Computed values

Task: estimate the HSE06 result for (Ge2O)≡B in place of (Ge2O)≡Ge• near the GeO2/Ge(001) interface (at a depth of 0.8 Å in the Ge from interface 1) (remark: one site in one model; shallow levels aren't counted).
Answer: charge state stable for all Fermi levels in the Ge band gap 0.00 e